Calculated properties

A (111)-oriented surface of cubic Ag2O (thickness t = 8.1 Å) was studied in DFT (PBEsol), where its avg. NN distance rNN equals 2.045 Å, its slab thickness d between the centres of the outermost atoms equals 6.724 Å and its closest atom–atom distance equals 2.017 Å. Within DFT (PBEsol), a V_{Ti}^{×} center (site 3 of 3) in Ti3MoSi4 in Pmmm ((010) biaxial strain ε = -1.5% (indexed on the ordered crystal's axes), 32 atoms per cell) is found to have a DOS near EF (about ±0.4 eV) of 0.593 states/eV per atom. A (11-20)-oriented surface of ZnSiN2 in R3m (thickness t = 4.6 Å) was studied in optB88-vdW (remark: doubtful: it includes the strain energy of another functional's geometry), where its γ_surf equals 1.76 J/m^2. Within DFT (PBEsol), a (010)-oriented surface of Ta2VC3 in Immm (thickness t = 8.7 Å) is found to have an E_vac − EF of 3.82 eV. Within DFT (PBE), RhCo4 in Immm (remark: doubtful: it includes the strain energy of another functional's geometry) is found to have an E_form of 0.07 eV per atom. Within DFT-LDA, MgSn2O5 in Cmcm is found to have an E_form of -2.22 eV per atom. A (010)-oriented surface of IrCu2Al3 in Cmmm (thickness t = 6.3 Å) was studied in DFT (PBEsol), where its calculated band-gap energy equals 0.00 eV. Within LDA (VWN), a (100)-oriented surface of ordered PtGe0.5Si0.5 in Pmma (thickness t = 9.9 Å) (remark: doubtful: it includes the strain energy of another functional's geometry) is found to have a γ_surf of 0.94 J/m^2.